1. wurtzite AlN, Be_Al-Ca_Al complex, lowest-energy configuration for each charge state: DD-r2SCAN (remark: the pair may not be bound; its two charges lie on unlike sites or axes; not checked against measurements) (−/2−) defect level above the top of the valence band 2.64 eV, pressure coefficient of the (-1/-2) transition level relative to the valence band maximum 9 meV/GPa, pressure derivative of the (-1/-2) level depth below the conduction-band minimum 35 meV/GPa